Q: What does DFT (PBEsol) give for NbW2CN2 (space group P-6m2) (-2.4% biaxial strain parallel to (0001), zero out-of-plane strain)?
A: The mean NN distance is 2.155 Å, the minimum first-shell distance around W is 2.146 Å and the largest W–ligand distance in the first coordination shell is 2.152 Å.

Q: What does DFT (PBE) give for PbCaSn2O6 (space group P4/mmm) (on the lattice of PbCaTi2O6)?
A: The mean NN distance is 2.117 Å and the mean bond length between the Sn site and its 6 nearest neighbours is 1.963 Å.

Q: What does DFT (PBEsol) give for Co3PdMn2 (space group P3m1) (under +2.25% shear between [0001] and [11-20])?
A: The mean NN distance is 2.415 Å, the minimum first-shell distance around Pd is 2.515 Å and the largest Pd–ligand distance in the first coordination shell is 2.666 Å.

Task: estimate the DFT (PBEsol) result for LaLuO3 (space group P21/m) (+2% biaxial strain parallel to (001), zero out-of-plane strain).
Answer: mean NN distance 2.232 Å, minimum first-shell distance around O 2.170 Å and largest O–ligand distance in the first coordination shell 2.467 Å